Calculated properties

compound; space group; case; theory; remark; result
hexagonal Sr4Li4AsPBi2; P-6m2; -; DFT (r2SCAN); -; calculated band gap 1.24 eV
cubic LiVPtZn; F-43m; -; hybrid DFT (HSE06); -; "unit cell dimension a 5.967 Å; density ρ 9.954 g/cm³; average nearest-neighbor distance 2.584 Å"
monoclinic SnPTe3; P2_1/m; -; DFT (r2SCAN); -; E_f 0.01 eV/atom
tetragonal CdMnSn; P4/nmm; -; hybrid DFT (HSE06); not the ground state; E_f -0.03 eV/atom
orthorhombic ordered Mg0.4Zn0.6O; Imm2; -; DFT (r2SCAN); -; effective mass of electrons 0.28 m_0
trigonal Ti3VS3Se5; P3m1; -1.5% uniaxial strain along [1-100]; HSE06+D3(BJ); -; largest single-site spin moment (m_max) 1.246 Bohr magnetons
trigonal Hg3SSe2; P3m1; -1% uniaxial strain along [0001]; GAM; -; "ΔE vs. the undeformed cell 0.604 meV/atom; applied uniaxial stress (σ > 0 for tension) -0.530 GPa"
V2InO6; C2/m; -; DFT (r2SCAN); -; volume per atom 11.4 Å3/atom
orthorhombic Mg2BiSbN4; Pmn2_1; -; GW (G₀W₀@PBEsol); -; calculated minimum direct band gap 2.481 eV
tetragonal WFe2AuN; P4/mmm; on the lattice of CrFe2AuN; PBEsol+SOC; -; net magnetization 0.60 μB/atom
trigonal Na2ReF6; P-3m1; -; SevenNet-0+D3(BJ) (machine-learned potential); doubtful: the cell is unstable against strain in DFT; "polycrystalline shear modulus in the Voigt-Reuss-Hill approximation 6.60 GPa; polycrystalline Young's modulus (Hill) 18.93 GPa; stiffness matrix element C11 81.68 GPa; stiffness matrix element C12 40.43 GPa; stiffness matrix element C13 39.09 GPa; stiffness matrix element C33 47.38 GPa"
cubic NbIr2Al; Fm-3m; -; RPA@r2SCAN; -; E_f -0.54 eV/atom
rhombohedral Sc2FeCo3; R-3m; +1.6% biaxial strain in the (0001) plane; DFT (r2SCAN); -; "N(E) within ~0.2 eV of E_F 0.646 states/eV per atom; spin polarisation in the vicinity of the Fermi level -47.23 %; largest single-site spin moment (m_max) 2.655 Bohr magnetons"
monoclinic gold monosulfide (AuS); P2_1/c; -; HSE06+D3(BJ); -; calculated minimum direct band gap 1.126 eV
tetragonal CoTeO; P4/nmm; -; DFT (PBEsol); -; bulk modulus K 102 GPa
triclinic PdO2F5; P1; at 0.5 GPa; rev-vdW-DF2; -; volume per atom 12.4 Å3/atom
tetragonal Pt2In; I4/mmm; at 15 GPa; DFT (PBEsol); -; volume per atom 15.4 Å3/atom
Ni2Se3; R-3; -1.5% biaxial strain in the (0001) plane, other dimensions held; optB86b-vdW; -; calculated band gap 0.00 eV
monoclinic Mo5Ag2; C2/m; on the lattice of Mo5Cu2; DFT (r2SCAN); -; N(E) within ~0.2 eV of E_F 0.682 states/eV per atom
monoclinic VSn2PtS8; P2/m; -1.2% uniaxial strain along [100]; PBEsol+DMFT; -; "largest long-lived d-shell local moment in the paramagnetic state 0.995 Bohr magnetons; max. instantaneous d moment 1.930 Bohr magnetons; quasiparticle mass enhancement factor m*/m_b 2.027"
W2MoCo2Ni7; C2/m; -; DFT (r2SCAN); -; N(E) within ~0.4 eV of E_F 0.945 states/eV per atom
monoclinic C6H18BGaO; P2_1/c; at 0.5 GPa; optB88-vdW; -; m_h* (harmonic average over directions) 3.897 m_0
tetragonal CrTaF6; I4/mmm; -; mTASK; -; largest single-site spin moment (m_max) 4.329 Bohr magnetons
AlB2-type chromium diboride; P6/mmm; +2% biaxial strain in the (0001) plane, other dimensions held; HSEsol; -; net magnetization 0.77 μB/atom
Cd2Zn3S3Se2; R-3m; -; MACE-MPA-0 (machine-learned potential); without LO-TO splitting; highest optical phonon frequency at Γ 255 1/cm
rhombohedral Co3Si2; R-3m; -; DFT (r2SCAN); doubtful: it includes the strain energy of another functional's geometry; E_f -0.25 eV/atom
monoclinic Ti4In2Sn5Ge; Cm; -; DFT (PBEsol); -; N(E) within ~0.4 eV of E_F 0.481 states/eV per atom
PbMgSe2; Pmc21; on the lattice of PbCdSe2; DFT (PBEsol); -; "m_h* (harmonic average over directions) 1.006 m_0; 50th-percentile optical transition energy 4.152 eV"
orthorhombic Ti2CuAl; Pmmm; at 12 GPa; DFT (r2SCAN); -; "unit cell dimension a 2.786 Å; length of lattice vector b 3.857 Å; cell length c 10.31 Å; density ρ 5.582 g/cm³; average nearest-neighbor distance 2.517 Å; shortest Ti–neighbor distance in the first coordination shell 2.446 Å"
cubic Cs2RbLaF6; Fm-3m; -; PET-MAD-S 1.6 (machine-learned potential); -; frequency of the lowest Γ-point optical mode (negative values denote imaginary frequencies) -88.65 1/cm
tetragonal MgLi2SiTe4; I-42m; -; hybrid DFT (HSE06); -; effective mass of electrons 0.36 m_0
triclinic C6H12N4O8Ge; P-1; -; rVV10; without LO-TO splitting; highest optical phonon frequency at Γ 3227 1/cm